Simulation summary

Crystal, Case, Method, Remark, "E_t − E_v (+2/+1), 4H-SiC [eV]", "E_t − E_v (+1/0), 4H-SiC [eV]"
near-interfacial O_i defect in the SiO₂-on-4H-SiC(11-20) structure, "d = 1.0 Å from interface 2 into a-SiO₂, bonding: 2 Si (q = +2), 2 Si (q = -2)", TASK, one site in one model; includes a wider rearrangement of the stack; the defect moves or rebonds away from this site; its depth differs with its charge; the same calculation in HSE06 missed its lab check, 1.82, 2.91